First-principles data

We ran HISS on a sheet of Mn2GeBr6 in C2/m (1 layer) and found that its net magnetization is 1.11 μ_B/atom.